First-principles data

rhombohedral moly disulfide, point defect C_S, lattice site of multiplicity 3 and Wyckoff letter a, bonded to 3 Mo, bond lengths averaging 2.40 Å by r2SCAN+rVV10 with HSE06 band edges -> (0/−) thermodynamic transition level above the valence band edge 0.69 eV, (0/−) thermodynamic transition level below the conduction band edge 0.74 eV
beta-Si3N4 [P63/m], interstitial As by DFT-HSE06 (remark: a lower state may be missing; the host's gap may be too narrow; this method missed its lab check) -> (−/3−) thermodynamic transition level above the valence band edge 4.35 eV, (−/3−) thermodynamic transition level below the conduction band edge 1.41 eV
4H-carborundum, F_C-V_C pair, lowest-energy configuration for each charge state by DFT-HSE06 (remark: not checked against measurements) -> (0/−) thermodynamic transition level above the valence band edge 2.22 eV, dε(0/-1)/dP, referenced to the VBM -2 meV/GPa, d[EC − ε(0/-1)]/dP 4 meV/GPa
B on P's site in free-standing monolayer phosphorene by rev-vdW-DF2 (remark: such values missed their lab check) -> (0/−) thermodynamic transition level above the valence band edge 1.11 eV, (0/−) thermodynamic transition level below the conduction band edge -0.33 eV, vacuum-referenced (0/-1) charge transition level -4.05 eV
a vacancy of As in free-standing monolayer arsenene (buckled honeycomb) by rev-vdW-DF2 (remark: depends on the cell's size; such values missed their lab check) -> (+/0) thermodynamic transition level above the valence band edge 0.10 eV, (+/0) thermodynamic transition level below the conduction band edge 1.46 eV, vacuum-referenced (+1/0) charge transition level -5.39 eV
wurtzite zinc monoxide [P6₃mc, #186], point defect Pᵢ by HSE06 + a hydrogenic model with r2SCAN's band mass (remark: a lower state may be missing; a less sure level; the host's gap may be too narrow; this method missed its lab check) -> (+/0) thermodynamic transition level above the valence band edge 2.51 eV, (+/0) thermodynamic transition level below the conduction band edge 0.03 eV
ZrO2 [P42/nmc], interstitial Co by r2SCAN with HSE06 band edges (remark: a lower state may be missing; less sure for a partly filled d or f shell; an unsure finite-size correction; the carriers may be the host's own; a charge may not be stable; the host's gap may be too narrow) -> (7+/6+) thermodynamic transition level above the valence band edge 0.49 eV, (7+/6+) thermodynamic transition level below the conduction band edge 5.22 eV
O interstitial in amorphous In-Ga-Zn-O (In:Ga:Zn = 2:1:1), peroxide site, bond lengths at q = 0: O(1)–Ga 2.09 Å, O(1)–In 2.29 Å, O(2)–In 2.18 and 2.19 Å by DFT-HSE06 (remark: a learned potential made the glass; not checked against measurements, and a related check on crystals missed; one site in one model) -> (0/2−) thermodynamic transition level above the valence band edge 1.55 eV
polar orthorhombic hafnium(IV) oxide [Pca2₁, #29], point defect Wᵢ by G₀W₀@r2SCAN + r2SCAN relaxation energies (remark: a lower state may be missing; spin-orbit coupling matters here, and is left out; less sure for a partly filled d or f shell; an unsure finite-size correction; the host's gap may be too narrow; not converged with the cell's size; not checked against measurements) -> (6+/5+) thermodynamic transition level above the valence band edge 1.52 eV
elemental silicon-I, point defect Fᵢ by DFT-HSE06 (remark: a lower state may be missing; this method missed its lab check) -> (+/−) thermodynamic transition level above the valence band edge 0.78 eV, (+/−) thermodynamic transition level below the conduction band edge 0.36 eV
tungstia [P2₁/c, #14], point defect P_W by DFT-HSE06 (remark: the host's gap is unsure; not checked against measurements) -> (3+/2+) thermodynamic transition level above the valence band edge 0.95 eV, (3+/2+) thermodynamic transition level below the conduction band edge 2.16 eV, (2+/+) thermodynamic transition level above the valence band edge 1.75 eV, (2+/+) thermodynamic transition level below the conduction band edge 1.37 eV, (+/−) thermodynamic transition level above the valence band edge 1.76 eV, (+/−) thermodynamic transition level below the conduction band edge 1.36 eV
α-Al2O3 [R-3c], vacancy of Al, net spin 2 μB at charge -1 and 1 μB at charge -2, in a metastable form at charge -1 by DFT-HSE06 -> (−/2−) thermodynamic transition level above the valence band edge 1.63 eV, (−/2−) thermodynamic transition level below the conduction band edge 6.49 eV
h-boron nitride, point defect Alᵢ by G₀W₀@r2SCAN + r2SCAN+rVV10 relaxation energies (remark: a lower state may be missing; an unsure finite-size correction; the host's gap may be too narrow; not converged with the cell's size; not checked against measurements) -> (3+/+) thermodynamic transition level above the valence band edge 1.91 eV
trigonal tellurium, point defect Tiᵢ by DFT-HSE06 (remark: an unsure finite-size correction; a lower state may be missing; spin-orbit coupling matters here, and is left out; less sure for a partly filled d or f shell; a charge may not be stable; this method missed its lab check) -> (2+/+) thermodynamic transition level above the valence band edge 0.26 eV, (2+/+) thermodynamic transition level below the conduction band edge 0.46 eV
disilicon dinitride oxide [Cmc2₁, #36], point defect F_O by G₀W₀@r2SCAN + r2SCAN relaxation energies (remark: the carriers may be the host's own; the host's gap may be too narrow; the carriers probably lie mostly on the host's atoms; not converged with the cell's size; not checked against measurements) -> (+/−) thermodynamic transition level above the valence band edge 4.42 eV
3C-gallium monophosphide, point defect Niᵢ by r2SCAN with HSE06 band edges (remark: a lower state may be missing; less sure for a partly filled d or f shell) -> (+/0) thermodynamic transition level above the valence band edge 0.47 eV, (+/0) thermodynamic transition level below the conduction band edge 1.79 eV
N on Se's site beside N on Se's site across the layer in free-standing monolayer 2H-WSe2 by r2SCAN+rVV10 (remark: such values missed their lab check) -> (0/−) thermodynamic transition level above the valence band edge 1.00 eV, (0/−) thermodynamic transition level below the conduction band edge 0.71 eV, vacuum-referenced (0/-1) charge transition level -4.35 eV, (−/2−) thermodynamic transition level above the valence band edge 1.50 eV, (−/2−) thermodynamic transition level below the conduction band edge 0.20 eV, vacuum-referenced (-1/-2) charge transition level -3.84 eV
Te substituting for S in free-standing monolayer 1T-ZrS₂ by r2SCAN+rVV10 (remark: such values missed their lab check) -> (2+/0) thermodynamic transition level above the valence band edge 0.01 eV, (2+/0) thermodynamic transition level below the conduction band edge 1.53 eV, vacuum-referenced (+2/0) charge transition level -6.79 eV
zinc-blende indium monophosphide [F-43m, #216], point defect Si_P, lowest-energy configuration for each charge state by DFT-HSE06 -> (0/−) thermodynamic transition level above the valence band edge 0.17 eV, dε(0/-1)/dP, referenced to the VBM -4 meV/GPa, d[EC − ε(0/-1)]/dP 92 meV/GPa; vs experiment: InP (F-43m): defect level above the valence band 31 meV, or 0.031 eV (for Si, acceptor, approximate, deduced from luminescence)
diamond-cubic germanium [Fd-3m, #227], As_Ge-P_Ge pair, lowest-energy configuration for each charge state by DFT-HSE06 (remark: the pair may not be bound) -> (2+/+) thermodynamic transition level above the valence band edge 0.20 eV, dε(+2/+1)/dP, referenced to the VBM 7 meV/GPa, d[EC − ε(+2/+1)]/dP 44 meV/GPa
Cr on W's site beside a vacancy of S in free-standing monolayer 2H-WS2 by r2SCAN+rVV10 (remark: such values missed their lab check) -> (+/0) thermodynamic transition level above the valence band edge -0.22 eV, (+/0) thermodynamic transition level below the conduction band edge 2.19 eV, vacuum-referenced (+1/0) charge transition level -6.17 eV, (0/−) thermodynamic transition level above the valence band edge 1.02 eV, (0/−) thermodynamic transition level below the conduction band edge 0.96 eV, vacuum-referenced (0/-1) charge transition level -4.93 eV
tetragonal germanium(IV) oxide, As_Ge-Hᵢ pair, lowest-energy configuration for each charge state by DD-r2SCAN (remark: the pair may not be bound; not checked against measurements) -> (2+/0) thermodynamic transition level above the valence band edge 3.91 eV, dε(+2/0)/dP, referenced to the VBM 30 meV/GPa, d[EC − ε(+2/0)]/dP 22 meV/GPa
α-TeO2 [P41212], N on O's site by DD-RSH-CAM (remark: an unsure finite-size correction; the host's gap may be too wide; this method missed its lab check) -> (5+/2+) thermodynamic transition level above the valence band edge 1.66 eV, (5+/2+) thermodynamic transition level below the conduction band edge 3.27 eV
In interstitial embedded within the layer of free-standing monolayer InSe by DFT-HSE06 (remark: the defect holds the carrier little better than the perfect sheet does; such values missed their lab check) -> (2+/+) thermodynamic transition level above the valence band edge -0.61 eV, (2+/+) thermodynamic transition level below the conduction band edge 2.88 eV, vacuum-referenced (+2/+1) charge transition level -7.04 eV